Computed values

Rh$_{4}$CuGa$_{5}$ (space group P4/mmm); r2SCAN meta-GGA; mean Bader charge on rhodium atoms: -0.67 e; mean Bader charge on copper atoms: -0.17 e; mean Bader charge on gallium atoms: 0.57 e
BaSrGe4 (space group Immm); r2SCAN meta-GGA; mean Bader charge on barium atoms: 1.23 e; mean Bader charge on strontium atoms: 1.39 e; mean Bader charge on germanium atoms: -0.65 e
Sc$_{3}$Au$_{5}$ (space group P$\bar{6}$2m); r2SCAN meta-GGA; mean Bader charge on scandium atoms: 1.70 e; mean Bader charge on gold atoms: -1.02 e
C$_{11}$H$_{18}$N$_{2}$Sn (space group P$\bar{1}$); r2SCAN+rVV10; mean Bader charge on nitrogen atoms: -1.31 e; mean Bader charge on hydrogen atoms: 0.02 e; mean Bader charge on tin atoms: 1.91 e; mean Bader charge on carbon atoms: 0.02 e
Li$_{3}$CuH$_{4}$ (space group Pmn2$_{1}$); r2SCAN meta-GGA; mean Bader charge on lithium atoms: 0.87 e; mean Bader charge on copper atoms: 0.15 e; mean Bader charge on hydrogen atoms: -0.69 e
Y$_{2}$Ir$_{5}$B$_{4}$ (space group Fmmm); r2SCAN meta-GGA; mean Bader charge on yttrium atoms: 1.81 e; mean Bader charge on iridium atoms: -0.77 e; mean Bader charge on boron atoms: 0.05 e
ZrNbGe$_{2}$Sb$_{2}$ (space group P4mm); r2SCAN meta-GGA; mean Bader charge on zirconium atoms: 1.44 e; mean Bader charge on niobium atoms: 1.00 e; mean Bader charge on germanium atoms: -0.54 e; mean Bader charge on antimony atoms: -0.69 e
BaNi5Si2 (space group Immm); r2SCAN meta-GGA; mean Bader charge on barium atoms: 1.17 e; mean Bader charge on nickel atoms: -0.34 e; mean Bader charge on silicon atoms: 0.27 e
CaPtInGa (space group Cmc2$_{1}$); r2SCAN meta-GGA; mean Bader charge on calcium atoms: 1.39 e; mean Bader charge on platinum atoms: -1.58 e; mean Bader charge on indium atoms: 0.12 e; mean Bader charge on gallium atoms: 0.06 e
Pr$_{5}$CuBi$_{3}$ (space group P6$_{3}$/mcm); r2SCAN+rVV10; mean Bader charge on praseodymium atoms: 1.18 e; mean Bader charge on copper atoms: -1.08 e; mean Bader charge on bismuth atoms: -1.60 e
C14H13AgF6N5P (space group P-1); r2SCAN+rVV10; mean Bader charge on silver atoms: 0.63 e; mean Bader charge on carbon atoms: 0.32 e; mean Bader charge on phosphorus atoms: 3.99 e; mean Bader charge on nitrogen atoms: -1.13 e; mean Bader charge on hydrogen atoms: 0.11 e; mean Bader charge on fluorine atoms: -0.83 e
BaGa$_{2}$Sb$_{2}$O$_{7}$ (space group R32); r2SCAN meta-GGA; mean Bader charge on barium atoms: 1.71 e; mean Bader charge on gallium atoms: 1.94 e; mean Bader charge on antimony atoms: 1.86 e; mean Bader charge on oxygen atoms: -1.33 e
C$_{13}$H$_{17}$NO$_{2}$S (space group P$\bar{1}$); r2SCAN+rVV10; mean Bader charge on carbon atoms: 0.21 e; mean Bader charge on hydrogen atoms: 0.04 e; mean Bader charge on oxygen atoms: -1.17 e; mean Bader charge on nitrogen atoms: -1.33 e; mean Bader charge on sulfur atoms: 0.20 e
CuAu$_{14}$Zn (space group Amm2); r2SCAN meta-GGA; mean Bader charge on copper atoms: 0.38 e; mean Bader charge on gold atoms: -0.07 e; mean Bader charge on zinc atoms: 0.67 e
K$_{2}$NaBiSb$_{2}$ (space group Ibam); r2SCAN+rVV10; mean Bader charge on potassium atoms: 0.77 e; mean Bader charge on sodium atoms: 0.79 e; mean Bader charge on bismuth atoms: 0.16 e; mean Bader charge on antimony atoms: -1.24 e
Ce$_{2}$AcCuN$_{4}$ (space group Cmcm); r2SCAN meta-GGA; mean Bader charge on cerium atoms: 1.97 e; mean Bader charge on copper atoms: 0.48 e; mean Bader charge on actinium atoms: 1.99 e; mean Bader charge on nitrogen atoms: -1.60 e
Ba$_{3}$Sr$_{2}$Ca$_{7}$ (space group P2/m); r2SCAN meta-GGA; mean Bader charge on barium atoms: 0.48 e; mean Bader charge on strontium atoms: 0.12 e
ScAlGe$_{2}$ (space group P4/mmm); r2SCAN meta-GGA; mean Bader charge on scandium atoms: 1.45 e; mean Bader charge on aluminum atoms: 0.61 e; mean Bader charge on germanium atoms: -1.03 e
SnNb6S8 (space group P-3); r2SCAN meta-GGA; mean Bader charge on tin atoms: 0.78 e; mean Bader charge on niobium atoms: 1.37 e; mean Bader charge on sulfur atoms: -1.12 e
La$_{5}$Ga$_{2}$Al (space group I4/mcm); r2SCAN meta-GGA; mean Bader charge on lanthanum atoms: 0.98 e; mean Bader charge on gallium atoms: -1.52 e; mean Bader charge on aluminum atoms: -1.84 e
LiCmOSe (space group P4/nmm); r2SCAN meta-GGA; mean Bader charge on lithium atoms: 0.87 e; average Bader charge of Cm: 2.02 e; mean Bader charge on oxygen atoms: -1.33 e; mean Bader charge on selenium atoms: -1.56 e
ScB$_{3}$O$_{6}$ (space group C2); r2SCAN meta-GGA; mean Bader charge on scandium atoms: 2.18 e; mean Bader charge on boron atoms: 2.43 e; mean Bader charge on oxygen atoms: -1.58 e
Rb$_{2}$NaErF$_{6}$ (space group Fm$\bar{3}$m); r2SCAN meta-GGA; mean Bader charge on rubidium atoms: 0.91 e; mean Bader charge on sodium atoms: 0.90 e; mean Bader charge on erbium atoms: 2.31 e; mean Bader charge on fluorine atoms: -0.84 e
Si (elemental silicon); r2SCAN meta-GGA; mean Bader charge on silicon atoms: 0.00 e
CaNi$_{2}$Sn (space group Pmma); r2SCAN meta-GGA; mean Bader charge on calcium atoms: 1.34 e; mean Bader charge on nickel atoms: -0.42 e; mean Bader charge on tin atoms: -0.50 e
PtAuGe3 (space group C2/m); r2SCAN meta-GGA; mean Bader charge on platinum atoms: -0.90 e; mean Bader charge on gold atoms: -0.54 e; mean Bader charge on germanium atoms: 0.48 e
Ta2WZn (space group P4/mmm); r2SCAN meta-GGA; mean Bader charge on tantalum atoms: 0.73 e; mean Bader charge on tungsten atoms: -0.78 e; mean Bader charge on zinc atoms: -0.68 e
RhPt$_{3}$B$_{2}$ (space group Pm); r2SCAN meta-GGA; mean Bader charge on rhodium atoms: -0.01 e; mean Bader charge on platinum atoms: -0.25 e; mean Bader charge on boron atoms: 0.38 e
ScCo$_{4}$B (space group P6/mmm); r2SCAN meta-GGA; mean Bader charge on scandium atoms: 1.63 e; mean Bader charge on cobalt atoms: -0.28 e; mean Bader charge on boron atoms: -0.50 e
Y$_{4}$BiP$_{2}$ (space group Cmcm); r2SCAN+rVV10; mean Bader charge on yttrium atoms: 1.55 e; mean Bader charge on bismuth atoms: -1.90 e; mean Bader charge on phosphorus atoms: -2.14 e
TiS$_{2}$ (titanium(IV) sulfide) (space group I4/m); r2SCAN meta-GGA; mean Bader charge on titanium atoms: 1.86 e; mean Bader charge on sulfur atoms: -0.93 e
PuReB$_{2}$ (space group Pnma); r2SCAN meta-GGA; mean Bader charge on plutonium atoms: 1.31 e; mean Bader charge on rhenium atoms: -0.01 e; mean Bader charge on boron atoms: -0.65 e